Simulation summary

Calculations on the (110) face of orthorhombic ThReB₄ [Cmmm, #65] (terminated by 2 B over Th) with DFT-r2SCAN yield a mean of the two principal surface stresses (tension positive) of 4.1 N/m.
With DFT-r2SCAN, we obtain for the (111) face of tetragonal TiAuGa₂ [P4/mmm, #123] (terminated by TiAuGa₂ over TiAuGa₂) a mean of the two principal surface stresses (tension positive) of 3.1 N/m.
Calculations on the (010) surface of HgZnS2 [Pmc21] (ending in HgS over Zn) with DFT-r2SCAN yield a mean of the two principal surface stresses (tension positive) of 0.2 N/m.
Calculations on the (100) surface of Ti5TaC4 [C2/m] (ending in Ti2C over TiTaC2) with DFT-r2SCAN yield a mean of the two principal surface stresses (tension positive) of 2.2 N/m.
Calculations on the (010) face of monoclinic CoAlSi [P2₁/m, #11] (terminated by CoAlSi over CoAlSi) with DFT-r2SCAN yield a mean of the two principal surface stresses (tension positive) of 2.9 N/m.
Calculations on the (100) face of tetragonal Mg₂Rh₅GeB₂ [P4/mbm, #127] (terminated by Rh over Mg) with DFT-r2SCAN yield a mean of the two principal surface stresses (tension positive) of 2.1 N/m.
Calculations on the (101) surface of CoP [Pnma] (ending in P over P and 2 Co) with DFT-r2SCAN yield a mean of the two principal surface stresses (tension positive) of 4.6 N/m.
Calculations on the (001) face of orthorhombic LaAuOSe [Cmme, #67] (terminated by a half layer of Au over Se) with DFT-r2SCAN yield a mean of the two principal surface stresses (tension positive) of -0.5 N/m.
Calculations on the (100) face of monoclinic BiSc₆S₃ [P2₁/m, #11] (terminated by Bi over Sc) with DFT-r2SCAN yield a mean of the two principal surface stresses (tension positive) of 0.8 N/m.
Calculations on the (201) surface of Hf3Si2 [P4/mbm] (ending in Si over Hf) with DFT-r2SCAN yield a mean of the two principal surface stresses (tension positive) of 1.9 N/m.
Calculations on the (0001) face of hexagonal CoNb₄S₈ [P6₃/mmc, #194] (terminated by a half layer of Co over 4 S) with DFT-r2SCAN yield a mean of the two principal surface stresses (tension positive) of -0.2 N/m.
Calculations on the (111̄) face of monoclinic GeSi₂S₆ [C2/c, #15] (terminated by S over S and SiS) with DFT-r2SCAN yield a mean of the two principal surface stresses (tension positive) of -0.5 N/m.
Calculations on the (010) face of orthorhombic HgGeSe [Pmn2₁, #31] (terminated by Hg over Ge) with r2SCAN+rVV10 yield a mean of the two principal surface stresses (tension positive) of 0.2 N/m.
With DFT-r2SCAN, we obtain for the (001) face of tetragonal Fe₅B₃ [I4/mcm, #140] (terminated by a half layer of B over 2 Fe) a mean of the two principal surface stresses (tension positive) of 0.9 N/m.
Calculations on the (100) face of Heusler Ru₂TiSn (terminated by a half layer of Ru over TiSn) with DFT-r2SCAN yield a mean of the two principal surface stresses (tension positive) of 2.0 N/m.
Calculations on the (110) surface of Be2TeSe [P-4m2] (ending in half a plane of Be over TeSe) with DFT-r2SCAN yield a mean of the two principal surface stresses (tension positive) of -0.5 N/m.